Calculated properties

* crystalline ZnSe (F-43m) containing 6.25 Al_Zn impurities per hundred Zn sites (1.4×10²¹ cm⁻³), periodic charge-neutral doping, pristine r2SCAN lattice constants, SOC not included: TASK on r²SCAN geometries (remark: the same calculation in HSE06 missed its lab check) Burstein–Moss shift ΔE_BM (undoped host, rigid bands, same electron concentration) 1.339 eV, rigid-band electron optical effective mass of the undoped host at equal carrier density 0.431 mₑ, unscreened Drude plasma frequency of the pure host with equivalent rigid-band electron doping 2.10 eV
* bulk GaSb (F-43m) in which 1.56% of the gallium sites are occupied by zinc (impurity density 2.7×10²⁰ cm⁻³), periodically repeated neutral impurity, at the pure host's r2SCAN+rVV10 lattice constants, SOC not included: r2SCAN meta-GGA (remark: the same calculation in HSE06 missed its lab check) absorption-edge blueshift of the pristine host in the rigid-band approximation (RBA) at equivalent hole doping 0.307 eV, optical effective mass m*_opt (undoped host, rigid bands, same hole concentration) 0.304 mₑ, unscreened Drude plasma frequency of the pure host with equivalent rigid-band hole doping 1.12 eV
* cubic ZnS (F-43m) doped with Br on 1.56% of the S sites (4.0×10²⁰ cm⁻³), periodic charge-neutral doping, pristine r2SCAN lattice constants, SOC not included: LAK on r²SCAN geometries (remark: the same calculation in HSE06 missed its lab check) Burstein–Moss shift ΔE_BM (undoped host, rigid bands, same electron concentration) 0.742 eV, rigid-band electron optical effective mass of the undoped host at equal carrier density 0.375 mₑ, unscreened Drude plasma frequency of the pure host with equivalent rigid-band electron doping 1.21 eV
* Ge (Fd-3m) with V on 1.56% of the Ge sites (6.8×10²⁰ cm⁻³), periodic array of neutral dopants, at the undoped r2SCAN lattice, no spin-orbit coupling, conduction band edge taken at L: TASK on r²SCAN geometries (remark: the same calculation in HSE06 missed its lab check) optical gap widening in a charged cell of the undoped host with as many holes and a uniform negative background 0.668 eV, conductivity effective mass of the undoped host with an equal hole concentration in jellium 0.268 mₑ, unscreened ħω_p (undoped host, same hole concentration in jellium) 1.87 eV
* ZnTe (F-43m) with Cl on 1.56% of the Te sites (2.8×10²⁰ cm⁻³), periodic array of neutral dopants, at the undoped r2SCAN+rVV10 lattice, no spin-orbit coupling: LAK on r²SCAN geometries (remark: the same calculation in HSE06 missed its lab check; the sampled k-points may miss some valleys) absorption-edge blueshift for the pristine host with as many added electrons and a uniform compensating background 0.432 eV, optical mass of the pristine host at the same free-electron density with compensating jellium 0.234 mₑ, unscreened free-carrier plasma energy of the undoped crystal with as many electrons and a uniform neutralising background 1.28 eV
* MgZnO2 (Pmc2₁) with 6.25% Si substitution for Mg (1.3×10²¹ cm⁻³), atomically ordered alloy, neutral dopants on a regular lattice, r2SCAN cell of the dopant-free crystal, SOC off: TASK on r²SCAN geometries (remark: the same calculation in HSE06 missed its lab check) Burstein–Moss shift ΔE_BM (undoped host, rigid bands, same electron concentration) 1.508 eV, rigid-band electron optical effective mass of the undoped host at equal carrier density 0.599 mₑ, unscreened Drude plasma frequency of the pure host with equivalent rigid-band electron doping 2.47 eV
* crystalline ZnTe (F-43m) containing 6.25 N_Te impurities per hundred Te sites (1.1×10²¹ cm⁻³), periodically repeated neutral impurity, at the pure host's r2SCAN+rVV10 lattice constants, SOC not included: HSE06 on r²SCAN geometries (remark: this method missed its lab check) blue shift of the absorption edge -0.144 eV, hole optical mass 0.565 mₑ, unscreened plasma energy ħω_p 1.65 eV
* Hf_Zn-doped Zn2SnO4 (P4122) at 6.25% site fraction, 1.5×10²¹ Hf/cm³, periodic neutral impurity centers of point group 2, first coordination shell of 6 O, pristine r2SCAN lattice vectors, non-SOC calculation: LAK on r²SCAN geometries (remark: the same calculation in HSE06 missed its lab check; another form is close in energy, and other methods may prefer it) Burstein–Moss shift ΔE_BM (undoped host, rigid bands, same electron concentration) 1.902 eV, rigid-band electron optical effective mass of the undoped host at equal carrier density 0.575 mₑ, unscreened Drude plasma frequency of the pure host with equivalent rigid-band electron doping 2.72 eV
* crystalline ZnTe (F-43m) containing 6.25 As_Te impurities per hundred Te sites (1.1×10²¹ cm⁻³), periodically repeated neutral impurity, at the pure host's r2SCAN+rVV10 lattice constants, SOC not included: r2SCAN meta-GGA (remark: the same calculation in HSE06 missed its lab check) blue shift of the absorption edge 0.338 eV, hole optical mass 0.544 mₑ, unscreened plasma energy ħω_p 1.68 eV
* γ-InSe (R3m) with Cd on 6.25% of the In sites (1.1×10²¹ cm⁻³), bulk layered crystal, periodic array of neutral dopants, site beside 3 Se and 1 In (in its layer's lower half, along z), at the undoped r2SCAN+rVV10 lattice, site symmetry 3m, no spin-orbit coupling: LAK on r²SCAN+rVV10 geometries (remark: the same calculation in HSE06 missed its lab check; another form is close in energy, and other methods may prefer it) absorption-edge blueshift of the pristine host in the rigid-band approximation (RBA) at equivalent hole doping 0.878 eV, optical effective mass m*_opt (undoped host, rigid bands, same hole concentration) 0.677 mₑ, unscreened Drude plasma frequency of the pure host with equivalent rigid-band hole doping 1.47 eV
* InGaZnO4 (R3m) with V on 11.1% of the Zn sites (1.4×10²¹ cm⁻³), crystal with Ga and Zn in separate layers, periodic array of neutral dopants, at the undoped r2SCAN lattice, no spin-orbit coupling: TASK on r²SCAN geometries (remark: the same calculation in HSE06 missed its lab check) Burstein–Moss shift ΔE_BM (undoped host, rigid bands, same electron concentration) 1.265 eV, rigid-band electron optical effective mass of the undoped host at equal carrier density 0.476 mₑ, unscreened Drude plasma frequency of the pure host with equivalent rigid-band electron doping 1.99 eV
* Si-doped GaAlAs2 (P-4m2, 1.56% of As sites substituted, 3.4×10²⁰ cm⁻³), atomically ordered alloy, neutral dopants on a regular lattice, r2SCAN cell of the dopant-free crystal, SOC off: r2SCAN meta-GGA (remark: the same calculation in HSE06 missed its lab check) blue shift of the absorption edge 0.116 eV, hole optical mass 0.495 mₑ, unscreened plasma energy ħω_p 0.976 eV